DFT results

Q: What does PBE give for orthorhombic ordered Sn2.5Ge0.5C2 [Imm2, No. 44] (remark: doubtful)?
A: The average DOS within approximately ±0.2 eV of the Fermi level is 0.090 states/eV per atom.

Task: estimate the LDA (VWN) result for tetragonal CrTiN2 [P4/mmm, No. 123] (same cell size and shape as CrZrN2).
Answer: net magnetization 0.69 μB per atom

Q: What does PBE give for trigonal Si4C3Ge [P3m1, No. 156]?
A: The average DOS within approximately ±0.2 eV of the Fermi level is 0.216 states/eV per atom.

Q: What does LDA give for monoclinic ScGa2PO7 [Cm, No. 8] (-0.75% [010] uniaxial strain) (remark: doubtful)?
A: The direction-averaged hole mass mh (harmonic mean) is 5.896 m_e.